Calculated properties

crystal; symmetry; theory; density of states within about 0.2 eV of the Fermi level [states/eV per atom]
tetragonal Mg₅Zr₄; I4/mmm; rMS-RPBEl; 0.656